Within r²SCAN, Ca₆GeN₂Se in Cmmm is found to have an electron mass in the lightest direction of 0.16 mₑ, an electron mass in the heaviest direction of 0.83 mₑ, a density-of-states mass of the electrons of 0.35 mₑ, an electrons' distance to the next band at their edge of 0.18 eV, an electrons' least distance to the next band, among the states near their edge of 0.13 eV and a hole mass in the lightest direction of 0.14 mₑ.